Simulation summary

Q: What does r2SCAN give for BaCaSbF [P4/nmm, tetragonal] (fixed BaCaAsF cell) (remark: without LO-TO splitting)?
A: The highest optical phonon frequency at Γ is 263 cm-1.

Q: What does WC give for Ti4AlO2S [P-6m2, hexagonal]?
A: The density of states N(E) averaged over approximately E_F ± 0.2 eV is 0.661 states/eV per atom.

Task: estimate the HSE06 result for SnPtO4 [I4_1md, tetragonal].
Answer: calculated E_g 2.67 eV

Task: estimate the r2SCAN+rVV10 result for AlB2-type NbB2.
Answer: density of states N(E) averaged over approximately E_F ± 0.4 eV 0.332 states/eV per atom

Task: estimate the AM05 result for ordered Sr0.5Ca0.5YAu2Zn2 [C2/m, monoclinic] (remark: doubtful: it includes the strain energy of another functional's geometry).
Answer: ΔE_f -0.59 eV atom⁻¹

Task: estimate the r2SCAN result for BaSr2La [P4/mmm, tetragonal].
Answer: elastic tensor component C13 11.51 GPa, elastic tensor component C33 15.43 GPa, elastic tensor component C44 12.50 GPa, Voigt-Reuss-Hill Poisson ratio ν_VRH 0.276, longitudinal sound speed in the polycrystalline material 2.561 km/s and polycrystalline transverse sound velocity 1.424 km/s

Task: estimate the HSE06 result for LaAgTe [P4/nmm, tetragonal] (+1.5% uniaxial strain parallel to [100]).
Answer: min. optical phonon freq. at Γ (imag. as negative) 37.18 cm-1

Task: estimate the r2SCAN result for LiIn2AsS2 [I-4m2, tetragonal].
Answer: κ_l,avg (300 K) 12.08 W/(m·K), lattice thermal conductivity perpendicular to the c axis at 300 K 15.09 W/(m·K) and orientation-averaged phonon thermal conductivity at 300 K for isotopically pure material 12.14 W/(m·K)

Task: estimate the HSE06 result for MgScCu3Ag [R3m, rhombohedral].
Answer: compression modulus 92 GPa

Q: What does r2SCAN give for CdHgSTe [Cm] (+1.2% shear strain between [010] and [001])?
A: The mean nearest-neighbour (NN) spacing is 2.620 Å, the min. S–1NN distance is 2.530 Å and the longest S bond length in the first coordination shell is 2.640 Å.

Q: What does HSE06 give for InAl3N3As [R3m, rhombohedral] (remark: doubtful: it includes the strain energy of another functional's geometry)?
A: The ΔE_f is -0.55 eV atom⁻¹.

Q: What does r2SCAN give for GaPS2Se2 [C2]?
A: The ΔE_f is -0.45 eV atom⁻¹.

Q: What does r2SCAN give for AlB2P3 [P3m1, trigonal] (+1.5% uniaxial strain parallel to [0001])?
A: The atomic volume is 14.6 Å³/atom.

Q: What does r2SCAN give for TiAs [P6_3/mmc, hexagonal] (+3% uniaxial strain parallel to [11-20])?
A: The bulk resistivity at room temperature is 40.8 μΩ-cm.

Q: What does PBEsol give for FeAl [Imma] (remark: without LO-TO splitting)?
A: The highest optical phonon frequency at Γ is 385 cm-1.

Task: estimate the vdW-DF-C09 result for MnSnS4 [P2/m, monoclinic] ([010], [001] shear strain component = +4.5%).
Answer: total magnetic moment per atom 0.49 μB per atom

Q: What does r2SCAN give for VTa3Nb2C3 [P3m1]?
A: The calculated E_g is 0.00 eV.

Task: estimate the r2SCAN result for Os2O5 [C2/m, monoclinic].
Answer: min. optical phonon freq. at Γ (imag. as negative) 141.0 cm-1

Q: What does PBEsol give for Cu2AgSn2 [P-3m1, trigonal] (remark: without LO-TO splitting)?
A: The highest optical phonon frequency at Γ is 174 cm-1.

Q: What does r2SCAN give for TiSe2 [P2_1/c, monoclinic]?
A: The density is 5.417 g cm⁻³, the mean nearest-neighbour (NN) spacing is 2.515 Å, the cell parameter a is 6.233 Å, the b-axis length is 6.325 Å, the c-axis lattice parameter is 6.487 Å and the interaxial angle β in the conventional cell is 99.34 degrees.
When TiSe2 (hexagonal, P-3m1) is measured, the density is 5.26 g/cm³.

Q: What does PBEsol give for CsMg4PAs2 [P4/mmm, tetragonal] (+2% equibiaxial strain in (100), other strain components zero) (remark: without LO-TO splitting)?
A: The highest optical phonon frequency at Γ is 310 cm-1.

Q: What does r2SCAN give for Nb2W2MoC5 [P3m1]?
A: The cell parameter a is 2.962 Å, the c-axis lattice parameter is 14.26 Å, the density is 10.88 g cm⁻³ and the mean nearest-neighbour (NN) spacing is 2.201 Å.

Task: estimate the PBEsol result for BaRhIrSi2 [I-4m2, tetragonal].
Answer: density of states N(E) averaged over approximately E_F ± 0.2 eV 0.261 states/eV per atom, isotropic shear modulus μ (Hill approximation) 59.28 GPa, aggregate Young's modulus Y (VRH) 142.6 GPa, elastic tensor component C11 209.5 GPa, elastic tensor component C12 86.00 GPa and elastic tensor component C13 48.55 GPa

Task: estimate the r2SCAN+D4 result for Cs5AgBr4 [I4/mmm, tetragonal].
Answer: ΔE_f -1.67 eV atom⁻¹

Task: estimate the rev-vdW-DF2 result for Ge2SnSSe2 [I4mm, tetragonal].
Answer: atomic volume 23.8 Å³/atom

Q: What does SG4 give for SrLi2Al3 [P6/mmm, hexagonal]?
A: The density of states N(E) averaged over approximately E_F ± 0.2 eV is 0.406 states/eV per atom.

Task: estimate the rSCAN result for Ru6GeSi2 [P-6, hexagonal].
Answer: density of states N(E) averaged over approximately E_F ± 0.2 eV 0.666 states/eV per atom

Q: What does PET-OMat-S (machine-learned potential) give for MgYCu2Si2 [P-3m1, trigonal] (remark: without LO-TO splitting)?
A: The highest optical phonon frequency at Γ is 320 cm-1.

Q: What does HSE06 give for Ba2AgCuAl6 [R-3m, rhombohedral]?
A: The density of states N(E) averaged over approximately E_F ± 0.2 eV is 0.294 states/eV per atom.

Task: estimate the r2SCAN result for trigonal silver dicyanamide (AgC2N3) ([0001], [11-20] shear strain component = +4.5%).
Answer: mean nearest-neighbour (NN) spacing 1.334 Å, min. Ag–1NN distance 2.048 Å and longest Ag bond length in the first coordination shell 2.059 Å

Task: estimate the HSE06 result for Sn3HfO8 [P-4m2, tetragonal] (at a pressure of 2.5 GPa).
Answer: cell parameter a 3.957 Å, c-axis lattice parameter 10.35 Å, density 6.789 g cm⁻³, mean nearest-neighbour (NN) spacing 2.040 Å and mean distance between the hafnium site and the 6 closest atoms 2.079 Å

Q: What does DD-RSH-CAM+SOC give for Cs4BeAs2 [R-3m, rhombohedral] (fixed Cs4BeP2 cell)?
A: The calculated lowest direct bandgap is 2.517 eV.